First-principles data

RPBE at r2SCAN's lattice gives a defect pair of oxygen on a lattice site and oxygen on a lattice site in cubic diamond (carbon) (C_2h configuration in charge state -2) an O–C separation averaged over 2 neighbouring C atoms around the defect's other O atom of 1.372 Å and an average distance between one of the two defect O atoms and 2 neighboring C atoms of 1.372 Å.